{"formula": "HfSbTe4", "sg": "#12", "case": "sheet, 1 layer", "xc": "HSE03", "WF [eV]": 5.38}
{"formula": "TaNb2MoS8 (tantalum niobium molybdenum sulfide)", "sg": "#1", "case": "Sb at the Nb position (site 2 of 2), 1 in 4", "xc": "r²SCAN+rVV10", "substitution energy [eV]": 5.14}
{"formula": "TaWS2Te2", "sg": "#187", "case": "Nb at the Ta position, 11.1% Nb", "xc": "rev-vdW-DF2", "remark": "doubtful: the cells may differ in a second way, such as a distortion that only some of them made, so their differences needn't come from the stated change", "DOS near E_F (about ±0.4 eV) [states/eV per atom]": 0.618}
{"formula": "Mg-Y-Ir-Al compound Mg3Y3Ir2Al", "sg": "#157", "case": "Co at the Ir position, 1 in 6", "xc": "GGA-PBEsol", "DOS near E_F (about ±0.4 eV) [states/eV per atom]": 0.670}
{"formula": "La4PSb3", "sg": "#65", "xc": "SevenNet-l3i5 (machine-learned potential)", "mean atomic volume [A^3/atom]": 33.2}
{"formula": "hP12-WB2", "case": "Bi at the W position, 6.25% Bi", "xc": "r²SCAN", "unit-cell edge length a [angstrom]": 3.027, "lattice parameter c [angstrom]": 14.19, "average of the 10 shortest interatomic distances from the doping site [angstrom]": 2.556, "ΔV/V (per-atom volumes) [%]": 2.764}
{"formula": "In3GaSb4 (indium gallium antimonide)", "sg": "#121", "case": "neutral In-site vacancy (site 2 of 2), 40-atom cell, from the pure elements", "xc": "PET-OMat-S (machine-learned potential)", "energy of formation [eV]": 1.95}
{"formula": "Ti2SnN (titanium tin nitride)", "sg": "#160", "case": "(11-20) facet, 4.6 Å film", "xc": "r²SCAN", "average nearest-neighbor distance [angstrom]": 2.182, "height difference between the highest and lowest nuclei in the film [angstrom]": 3.136, "shortest nearest-neighbor distance [angstrom]": 1.912}
{"formula": "Sc4C3 (scandium carbide)", "sg": "#220", "case": "Y at the Sc position, 1 in 32", "xc": "rev-vdW-DF2", "remark": "doubtful: it includes the strain energy of another functional's geometry", "substitution energy [eV]": 0.76}
{"formula": "Ti-Pd compound TiPd8", "sg": "#139", "case": "(001) facet, 5.8 Å film", "xc": "GGA-PBEsol", "WF [eV]": 4.93}
{"formula": "In2Te (indium telluride)", "sg": "#63", "case": "(100) facet, 8.7 Å film", "xc": "HSE12s", "remark": "doubtful: it includes the strain energy of another functional's geometry", "surface energy σ [J/m^2]": 0.28}
{"formula": "Nb-Ir compound NbIr3", "sg": "#194", "xc": "rVV10+SOC", "DOS near E_F (about ±0.2 eV) [states/eV per atom]": 0.423}
{"formula": "TaW2SnS8 (tantalum tungsten tin sulfide)", "case": "Se at the S position (next to 3 W) in a sheet, 1 in 32", "xc": "GAM", "DOS near E_F (about ±0.4 eV) [states/eV per atom]": 0.285}
{"formula": "Hf-Ti-Zn compound HfTi3Zn4", "sg": "#123", "case": "neutral Hf antisite on the Ti site (site 1 of 2), 32-atom cell, from the pure elements", "xc": "MS0", "remark": "doubtful: it includes the strain energy of another functional's geometry", "energy of formation [eV]": 0.09}
{"formula": "Ti3ZnCN", "sg": "#164", "case": "Si at the C position, 1 in 8", "xc": "HSE", "DOS near E_F (about ±0.4 eV) [states/eV per atom]": 0.302}
{"formula": "CdFe2O4 (cadmium iron oxide)", "sg": "#141", "case": "neutral Cd-site vacancy, 28-atom cell", "xc": "MS1", "remark": "doubtful", "net magnetic moment of the simulation cell (spin only) [μ_B]": 0.159, "largest local spin magnetic moment μ_spin [μ_B]": 3.974}
{"formula": "ZnGa2S2Te2", "sg": "P1", "case": "neutral Zn vacancy, 35-atom cell", "xc": "r²SCAN", "calculated largest E_g near the Fermi energy [eV]": 1.119, "calculated gap between the highest occupied and lowest unoccupied levels [eV]": 0.659}
{"formula": "BaBPO5", "sg": "#152", "xc": "BLYP", "calculated largest E_g near the Fermi energy [eV]": 5.931, "calculated gap between the highest occupied and lowest unoccupied levels [eV]": 5.931}
{"formula": "Ge2Si3C3", "sg": "Pm", "case": "neutral Si-on-Ge antisite (site 2 of 2), 32-atom cell, from the pure elements", "xc": "HSE", "remark": "doubtful: it includes the strain energy of another functional's geometry", "energy of formation [eV]": -0.34}
{"formula": "TaPt3S4Se4", "sg": "#156", "case": "Br at the S position (site 4 of 4), 1 in 12", "xc": "optB88-vdW", "DOS near E_F (about ±0.4 eV) [states/eV per atom]": 0.213}
{"formula": "Fe5Sb3As", "sg": "#44", "xc": "HSE", "remark": "doubtful: it includes the strain energy of another functional's geometry", "mixing energy relative to Fe5Sb4 and Fe5As4 in the Imm2 structure [meV atom⁻¹]": 21.37}
{"formula": "PdSn", "sg": "P63/mmc", "case": "(11-20) surface, 6.1 Å film", "xc": "GGA-PBEsol", "surface energy σ [J/m^2]": 1.12}
{"formula": "HfNiGe2 (hafnium nickel germanide)", "sg": "#129", "case": "(100) facet, 9.5 Å film", "xc": "GGA-PBEsol", "average nearest-neighbor distance [angstrom]": 2.505, "height difference between the highest and lowest nuclei in the film [angstrom]": 7.997, "shortest nearest-neighbor distance [angstrom]": 2.284}
{"formula": "Hf2ZrCo2Si3", "sg": "Cmcm", "case": "neutral Si vacancy (next to 2 Co, 4 Hf and 3 Zr), 48-atom cell, from the pure elements", "xc": "GGA-PBEsol", "energy of formation [eV]": 4.25}
{"formula": "CeO2", "case": "(111) film, about 9 Å thick", "xc": "HSE", "E_vac − E_VBM [eV]": 7.21}
{"formula": "Sc3PdAl3Si2 (scandium palladium aluminum silicide)", "sg": "#157", "case": "As at the Si position, 1 in 6", "xc": "HSE", "remark": "doubtful: the average over energy may be far from the value at the Fermi level itself, and can even change the other way", "DOS near E_F (about ±0.4 eV) [states/eV per atom]": 0.341}
{"formula": "SrPbSe2", "sg": "P4/mmm", "case": "Bi substituting for Pb, 1 in 8", "xc": "HSE", "calculated gap between the highest occupied and lowest unoccupied levels [eV]": 0.000}
{"formula": "Co-Pt-Zn compound CoPt4Zn", "sg": "#123", "xc": "TASK", "net spin moment [μB per atom]": 0.49}
{"formula": "NiTaO4 (nickel tantalum oxide)", "sg": "#109", "case": "(100) facet, 9.8 Å film", "xc": "HSE", "E_vac − E_VBM [eV]": 8.42}
{"formula": "Mg2TaN3", "case": "(100) film, about 10 Å thick ({11-20} on the underlying hexagonal axes), with Ca for the outermost Mg", "xc": "DFT-LDA", "E_vac − E_VBM [eV]": 3.30}
{"formula": "Na6CdGe2 (sodium cadmium germanide)", "sg": "#12", "case": "neutral Ge-site vacancy, 36-atom cell", "xc": "r²SCAN", "DOS near E_F (about ±0.4 eV) [states/eV per atom]": 0.236}
{"formula": "Mg2PbMnO6 (magnesium lead manganese oxide)", "sg": "#146", "case": "Sb at the Mg position (site 1 of 2), 1 in 8", "xc": "HSE", "calculated largest E_g near the Fermi energy [eV]": 1.125, "calculated gap between the highest occupied and lowest unoccupied levels [eV]": 0.000, "net magnetic moment of the simulation cell (spin only) [μ_B]": 13, "largest local spin magnetic moment μ_spin [μ_B]": 3.247}